{"formula": "tetragonal CdS", "sg": "I-4m2", "case": "at a (001) biaxial strain of -0.5%", "xc": "PBE", "length of lattice vector a [Å]": 4.174, "lattice constant c [Å]": 5.986}
{"formula": "rhombohedral NbTaC2", "sg": "R-3m", "xc": "PBE", "density of states within about 0.4 eV of the Fermi energy [states/eV per atom]": 0.330}
{"formula": "monoclinic ZrO2(010) slab", "sg": "P2_1/c", "case": "film thickness 7.8 Å", "xc": "PBE", "valence band maximum below the vacuum level [eV]": 3.35}
{"formula": "orthorhombic LaBa3As2(100) slab", "sg": "Immm", "case": "film thickness 7.0 Å", "xc": "PBEsol", "surface formation energy [J/m^2]": 0.51}